Simulation summary

amorphous mixed oxide of indium, gallium and zinc in the atomic proportions 5:1:6, O atom (bonded to 1 In and 3 Zn; 3.21 Å from the defect) at interstitial H (charge -1; as a hydroxyl; nearest metals Zn at 2.6 Å, In at 2.7 Å, Ga at 2.8 Å, Zn at 2.8 Å and In at 2.8 Å) by DFT-r2SCAN (remark: not checked against measurements; a learned potential made the glass; it may ionize in a larger cell; metals trap two of the electrons, and in HSE06 such forms are almost never as stable as charge +1; without the cell's charged background, about 0.2 eV higher per unit of positive charge; with the core hole its sign may differ) => initial-state ΔBE(O 1s) vs. the O mean in the defect-free film -0.12 eV, change in the atom's initial-state O 1s binding energy on introducing the defect -0.03 eV
amorphous In-Ga oxide (In:Ga = 3:1), O atom (bonded to 2 In and 1 Ga; 2.65 Å from the defect) at an O vacancy holding two H (charge 0; as two H on metals; the missing O was bonded to 2 In and 2 Ga; nearest metals Ga at 1.8 Å, In at 2.3 Å, Ga at 2.5 Å, In at 2.6 Å and Ga at 3.5 Å) by DFT-r2SCAN (remark: not checked against measurements; a learned potential made the glass; with the core hole its sign may differ) => initial-state ΔBE(O 1s) vs. the O mean in the defect-free film -0.12 eV, change in the atom's initial-state O 1s binding energy on introducing the defect 0.19 eV